DFT results

HSEsol run on TiMoVCrC2 in P4mm, #99 finished: density of states within about 0.2 eV of the Fermi energy = 0.259 states/eV per atom, modulus of rigidity (Hill average) = 183.0 GPa, Young's modulus (Voigt–Reuss–Hill average) = 453.6 GPa, stiffness matrix element C11 = 535.1 GPa, stiffness matrix element C12 = 203.9 GPa, stiffness matrix element C13 = 149.4 GPa
r2SCAN+SOC run on RuRhZnSn in F-43m, #216 finished: density of states within about 0.2 eV of the Fermi energy = 0.288 states/eV per atom, Fermi velocity averaged over the Fermi surface = 7.787 10⁵ m/s
SOGGA run on Ba2Au4ZnGaIn2 in C222, #21 finished: density of states within about 0.2 eV of the Fermi energy = 0.542 states/eV per atom
HISS run on NbW3 in Immm, #71, at 6 GPa finished: density of states within about 0.2 eV of the Fermi energy = 0.288 states/eV per atom, Fermi velocity averaged over the Fermi surface = 9.153 10⁵ m/s
r2SCAN+SOC run on BaLa2Cd in P4mm, #99 finished: density of states within about 0.2 eV of the Fermi energy = 1.335 states/eV per atom
PBEsol run on YMnSi in P4/nmm, #129 finished: density of states within about 0.2 eV of the Fermi energy = 0.808 states/eV per atom, degree of spin polarisation around EF = -39.72 %, largest single-site spin moment (m_max) = 1.937 Bohr magnetons
HISS run on MgTaCo2 in P4/mmm, #123, under biaxial strain of -0.8% in the (001) plane finished: density of states within about 0.2 eV of the Fermi energy = 0.359 states/eV per atom, degree of spin polarisation around EF = -12.84 %, largest single-site spin moment (m_max) = 1.708 Bohr magnetons
r2SCAN run on Au2In2Sb in P-3m1, #164, -4.5% [11-20] uniaxial strain finished: density of states within about 0.2 eV of the Fermi energy = 0.372 states/eV per atom
LDA run on Au8Sn in I4/mmm (remark: doubtful) finished: density of states within about 0.2 eV of the Fermi energy = 0.286 states/eV per atom
vdW-DF3-opt2 run on Nb4W in I4/m, #87, under biaxial strain of +1.5% in the (001) plane finished: density of states within about 0.2 eV of the Fermi energy = 1.138 states/eV per atom, strain-induced change in total energy = 4.786 meV/atom, ⟨σ∥⟩ (tension positive) = 3.086 GPa
r2SCAN run on BaCaCuAl in R3m finished: density of states within about 0.2 eV of the Fermi energy = 0.835 states/eV per atom, Fermi velocity averaged over the Fermi surface = 3.122 10⁵ m/s, direction-averaged Drude plasma frequency = 2.945 eV, Drude plasma frequency for light polarized in the basal plane = 3.078 eV, intraband plasma energy for polarisation parallel to the c axis = 2.659 eV, direction-averaged ρλ = 25.59 10⁻¹⁶ Ω m²
BLYP run on Ti3Ir2NiAl3 in P-62m, #189 finished: density of states within about 0.2 eV of the Fermi energy = 0.378 states/eV per atom
SOGGA11 run on Ta2NbW3 in Cmmm, #65 finished: density of states within about 0.2 eV of the Fermi energy = 0.748 states/eV per atom
AM05 run on LuZnGa3 in I4mm, #107, in the unit cell of LaZnGa3 finished: density of states within about 0.2 eV of the Fermi energy = 0.282 states/eV per atom
OFR2 run on MoSiB4 in P6/mmm, #191 finished: density of states within about 0.2 eV of the Fermi energy = 0.471 states/eV per atom
optPBE-vdW run on BiSbAs2 in R3m finished: density of states within about 0.2 eV of the Fermi energy = 0.164 states/eV per atom
HSE06 run on Sc2AlHg in Fm-3m, #225 finished: density of states within about 0.2 eV of the Fermi energy = 0.540 states/eV per atom, Fermi velocity averaged over the Fermi surface = 4.310 10⁵ m/s, modulus of rigidity (Hill average) = 35.58 GPa, Young's modulus (Voigt–Reuss–Hill average) = 93.35 GPa, stiffness matrix element C11 = 97.93 GPa, stiffness matrix element C12 = 74.98 GPa
r2SCAN run on LaAuSeTe in R-3m finished: density of states within about 0.2 eV of the Fermi energy = 0.027 states/eV per atom
HSE06 run on InSbNAs in R3m, on the lattice of InGaNAs finished: density of states within about 0.2 eV of the Fermi energy = 0.249 states/eV per atom
HSE06 run on Sr2Rh3Zn in R-3m, #166, in the unit cell of La2Rh3Zn finished: density of states within about 0.2 eV of the Fermi energy = 0.294 states/eV per atom
PBEsol run on Cd3Ga2 in P-3m1, on the lattice of Ag3Ga2 (remark: doubtful) finished: density of states within about 0.2 eV of the Fermi energy = 0.319 states/eV per atom
r2SCAN+SOC run on ZrN in P-62m, #189 finished: density of states within about 0.2 eV of the Fermi energy = 0.663 states/eV per atom
r2SCAN run on ScTi2N2 in Immm, #71 finished: density of states within about 0.2 eV of the Fermi energy = 0.505 states/eV per atom, direction-averaged Drude plasma frequency = 3.976 eV, direction-averaged ρλ = 12.39 10⁻¹⁶ Ω m²
AM05 run on TaZrMn4 in F-43m, #216 finished: density of states within about 0.2 eV of the Fermi energy = 1.304 states/eV per atom, degree of spin polarisation around EF = 13.69 %, largest single-site spin moment (m_max) = 0.736 Bohr magnetons